r2SCAN+rVV10 gives the reaction Sn-O + HF → Sn-F + H-O of one molecule with one Sn-O bond in ZnSnO3 glass (tin–oxygen bond of 2.08 Å taken as representative, attacked tin with 6 O neighbours, leaving oxygen bonded to 2 Zn and 2 Sn at 100°, 102° and 129° to the bond, in the product) (remark: a learned potential made the glass; other bonds change too; the molecule falls apart with no barrier; the attacked bond doesn't fully break) a Bader charge on the attacked Sn atom of 2.55 e, a Bader charge on the leaving O atom of -1.26 e, an AIM charge on the fluorine atom from the reactant molecule of -0.80 e and a q_Bader(transferred H) of 0.62 e.